| Compound | Symmetry | Case | measured | Method | Remark | Result |
|---|---|---|---|---|---|---|
| ScSn | Cmcm | - | - | WC | - | electronic density of states near the Fermi level (within about 0.2 eV) 0.592 states/eV per atom; mean carrier speed at the Fermi energy 4.234 10⁵ m/s |
| AgPtSb | F-43m | on the lattice of CuPtSb | - | LDA | - | electronic density of states near the Fermi level (within about 0.2 eV) 0.429 states/eV per atom; mean carrier speed at the Fermi energy 9.360 10⁵ m/s |
| Al₄N₃As | Pmm2 | - | - | HSE06 | - | electronic density of states near the Fermi level (within about 0.2 eV) 0.088 states/eV per atom |
| Pt₃Zn | P4/mmm | - | - | r2SCAN | - | electronic density of states near the Fermi level (within about 0.2 eV) 0.872 states/eV per atom; mean carrier speed at the Fermi energy 4.414 10⁵ m/s; free-carrier plasma energy averaged over all directions 6.950 eV; intraband plasma frequency ω_p (E ∥ ab) 7.707 eV; c-axis Drude plasma frequency 5.112 eV; direction-averaged resistivity scaling figure of merit (ρ_0λ) 7.333 10⁻¹⁶ Ω m² |
| YNi₄Si | Cmmm | - | - | MS1 | - | electronic density of states near the Fermi level (within about 0.2 eV) 0.590 states/eV per atom |
| D03 Fe₃Al | - | -1% biaxial strain in the (001) plane | unstrained Fe3Al (D03, Fm-3m): ordered moment 2.14 μB (for Fe, the other Fe site, not Fe1) | SCAN | - | electronic density of states near the Fermi level (within about 0.2 eV) 0.831 states/eV per atom; mean carrier speed at the Fermi energy 3.225 10⁵ m/s; degree of spin polarisation around E_F -58.10 %; largest on-site spin moment 2.576 μB; energy difference ΔE with respect to the unstrained lattice -4.041 meV/atom; mean in-plane stress (negative in compression) 3.107 GPa |
| InPd₂Ga | Cmcm | - | - | r2SCAN+SOC | - | electronic density of states near the Fermi level (within about 0.2 eV) 0.310 states/eV per atom |
| Fe | Fm-3m | at 7.5 GPa | Fe (α, Im-3m) at ambient pressure: shear modulus 82 GPa (293 K), Young's modulus 200 GPa | LDA | doubtful | electronic density of states near the Fermi level (within about 0.2 eV) 1.518 states/eV per atom; mean carrier speed at the Fermi energy 3.986 10⁵ m/s; Hill shear modulus 210.8 GPa; Young's modulus (Voigt–Reuss–Hill average) 533.4 GPa; elastic modulus C11 547.9 GPa; elastic modulus C12 293.3 GPa |
| α-Ca | - | +3% uniaxial strain along [111], other dimensions held | - | HSE06 | - | electronic density of states near the Fermi level (within about 0.2 eV) 0.960 states/eV per atom; mean carrier speed at the Fermi energy 5.717 10⁵ m/s |
| Ga₂SbSe₄ | I4/m | on the lattice of Ga2SbS4 | - | SCAN | - | electronic density of states near the Fermi level (within about 0.2 eV) 0.541 states/eV per atom |
| TaNbGe | Fmmm | - | - | LDA | - | electronic density of states near the Fermi level (within about 0.2 eV) 0.620 states/eV per atom |
| Co₃InN | Pm-3m | - | - | BEEF-vdW | - | electronic density of states near the Fermi level (within about 0.2 eV) 0.569 states/eV per atom; degree of spin polarisation around E_F -43.86 %; largest on-site spin moment 0.985 μB |
| LaCr₂Si₂C | P4/mmm | -1% uniaxial strain along [001] | - | HSE06 | - | electronic density of states near the Fermi level (within about 0.2 eV) 0.299 states/eV per atom; energy difference ΔE with respect to the unstrained lattice 1.416 meV/atom; uniaxial stress (tension positive) -3.134 GPa |
| BaAu₂ | P6/mmm | on the lattice of BaCu2 | - | optB88-vdW | - | electronic density of states near the Fermi level (within about 0.2 eV) 0.435 states/eV per atom; mean carrier speed at the Fermi energy 5.727 10⁵ m/s |
| CaAuGe | P-6m2 | on the lattice of BaAuGe | - | optB86b-vdW+U | - | electronic density of states near the Fermi level (within about 0.2 eV) 0.501 states/eV per atom; mean carrier speed at the Fermi energy 6.021 10⁵ m/s |
| Zr₃RhGa₃Ge₂ | P-62m | - | - | r2SCAN+SOC | - | electronic density of states near the Fermi level (within about 0.2 eV) 0.690 states/eV per atom |
| NbAgCo₄ | F-43m | on the lattice of NbAgCu4 | - | LDA | - | electronic density of states near the Fermi level (within about 0.2 eV) 1.531 states/eV per atom; degree of spin polarisation around E_F -57.31 %; largest on-site spin moment 0.809 μB |
| LaCu₂Zn₂ | I4/mmm | +3% biaxial strain in the (110) plane | - | r2SCAN+D3(BJ) | - | electronic density of states near the Fermi level (within about 0.2 eV) 0.574 states/eV per atom; energy difference ΔE with respect to the unstrained lattice 3.848 meV/atom; mean in-plane stress (negative in compression) 1.382 GPa |
| Au₂AgCu | P4/mmm | - | - | r2SCAN | - | electronic density of states near the Fermi level (within about 0.2 eV) 0.265 states/eV per atom; mean carrier speed at the Fermi energy 11.38 10⁵ m/s; free-carrier plasma energy averaged over all directions 8.582 eV; intraband plasma frequency ω_p (E ∥ ab) 9.009 eV; c-axis Drude plasma frequency 7.655 eV; direction-averaged resistivity scaling figure of merit (ρ_0λ) 8.770 10⁻¹⁶ Ω m² |
| NbRu₅Si₄ | P4/mmm | - | - | r2SCAN | doubtful | electronic density of states near the Fermi level (within about 0.2 eV) 0.318 states/eV per atom |
| Ba2ZnCd | Fm-3m | - | - | PBEsol+SOC | - | electronic density of states near the Fermi level (within about 0.2 eV) 0.733 states/eV per atom; mean carrier speed at the Fermi energy 4.908 10⁵ m/s |
| CdSnAsSb | R3m | +4.5% uniaxial strain along [0001], other dimensions held | - | PBEsol | - | electronic density of states near the Fermi level (within about 0.2 eV) 0.104 states/eV per atom; energy difference ΔE with respect to the unstrained lattice 13.16 meV/atom; uniaxial stress (tension positive) 2.841 GPa |
| ReFe₂Ni | P4/mmm | at 2.5 GPa | - | SOGGA | doubtful: it relaxed to a cell whose proportions differ from the given one's by over 8% | electronic density of states near the Fermi level (within about 0.2 eV) 0.983 states/eV per atom; mean carrier speed at the Fermi energy 2.642 10⁵ m/s; degree of spin polarisation around E_F 13.99 %; largest on-site spin moment 0.604 μB |
| CaCrMnP₂ | I-4m2 | -1.5% biaxial strain in the (100) plane | - | SCAN+rVV10 | - | electronic density of states near the Fermi level (within about 0.2 eV) 0.416 states/eV per atom; degree of spin polarisation around E_F -14.32 %; largest on-site spin moment 1.962 μB |